Calculated properties

Within r2SCAN+rVV10, the short-circuited Pt/BaTiO3/Pt heterostructure (tetragonal P4mm film, all layers (001)-oriented) (21 cation planes thick, ending in TiO2, fcc Pt strained to fit the film, abrupt single-domain model) (remark: not checked against measurements) is found to have a lower principal strain of the electrode to fit the film (positive if tensile) of 0.8 % and a higher principal strain of the electrode to fit the film (positive if tensile) of 0.8 %.
a wurtzite-phase ZnO (0001) layer between two grounded Si-terminated CoSi2 (111) contacts (8-cation-layer film, CaF2-type CoSi2 strained to the film lattice, abrupt monodomain model) was studied in r2SCAN+rVV10 (remark: not checked against measurements), where its lower principal strain of the electrode to fit the film (positive if tensile) equals -0.7 % and its higher principal strain of the electrode to fit the film (positive if tensile) equals -0.7 %.
a shorted capacitor of polar (Pca21) ZrO2 (111) between Si-ended CoSi2(111) electrodes (6 cation planes thick, fluorite-type CoSi2 strained to fit the film, abrupt single-domain model, polarization counted from cubic fluorite) was studied in r2SCAN+rVV10 (remark: not checked against measurements), where its lower principal strain of the electrode to fit the film (positive if tensile) equals -4.5 % and its higher principal strain of the electrode to fit the film (positive if tensile) equals -1.9 %.
a wurtzite-phase AlN (0001) layer between two grounded Ti-terminated TiB2 (0001) contacts (thickness = 8 cation planes, misfit strain applied to the AlB2-type TiB2 electrodes, abrupt interfaces and a single domain assumed) was studied in r2SCAN+rVV10 (remark: not checked against measurements), where its lower principal strain of the electrode to fit the film (positive if tensile) equals 2.6 % and its higher principal strain of the electrode to fit the film (positive if tensile) equals 2.6 %.
a wurtzite-phase Al0.75Sc0.25N (0001) layer between two grounded Ta-terminated TaC (111) contacts (monodomain ordered-alloy ferroelectric (zigzag minority-cation chains) 8 cation layers thick, B1 TaC constrained to its in-plane lattice, abrupt interfaces) was studied in r2SCAN+rVV10 (remark: not checked against measurements), where its lower principal strain of the electrode to fit the film (positive if tensile) equals 1.9 % and its higher principal strain of the electrode to fit the film (positive if tensile) equals 2.5 %.
Within r2SCAN+rVV10, a short-circuited capacitor of tetragonal P4mm PbTiO3(001) with TiN(001) electrodes (17 cation planes thick, ending in PbO, rock-salt TiN strained to fit the film, abrupt single-domain model) (remark: not checked against measurements) is found to have a lower principal strain of the electrode to fit the film (positive if tensile) of -8.1 % and a higher principal strain of the electrode to fit the film (positive if tensile) of -8.1 %.
Within r2SCAN+rVV10, FE KNbO3 (tetragonal, P4mm, (001) orientation) between the Rh-terminated faces of two RhAl(001) electrodes shorted together (17-cation-layer film, NbO2 termination, CsCl-structured RhAl strained to the film lattice, abrupt monodomain model) (remark: not checked against measurements) is found to have a lower principal strain of the electrode to fit the film (positive if tensile) of -5.6 % and a higher principal strain of the electrode to fit the film (positive if tensile) of -5.6 %.
a wurtzite-phase GaN (0001) layer between two grounded Zr-terminated ZrB2 (0001) contacts (thickness = 8 cation planes, misfit strain applied to the AlB2-type ZrB2 electrodes, abrupt interfaces and a single domain assumed) was studied in r2SCAN+rVV10 (remark: not checked against measurements), where its lower principal strain of the electrode to fit the film (positive if tensile) equals 0.5 % and its higher principal strain of the electrode to fit the film (positive if tensile) equals 0.5 %.